First-principles data

otherwise H-terminated 4H-SiC(0001̄), reaction F* + H* → HF(g) (recombinative desorption) at two neighbouring top atoms (C-F and C-H), 0.98 nm² cell
functional: r²SCAN+rVV10
remark: charges from the smooth valence density
net Bader charge of the reacting F at the TS: -0.73 e
net Bader charge of the reacting H at the TS: 0.45 e

fluorinated β-Ga₂O₃ (010) surface with an F coverage of 11.6 nm⁻², ligand transfer F* + SiBr(CH3)3 → Br* + SiF(CH3)3, which hands Br to a top Ga atom (originally bonded to 3 F and 2 O), 1.37 nm² cell
functional: r²SCAN+rVV10
remark: the surface is metastable, as it has a lower form
Bader charge on the reacting F atom in the transition state: -0.81 e
Bader charge on the reacting Si atom in the transition state: 2.87 e
Bader charge on the reacting Br atom in the transition state: -0.49 e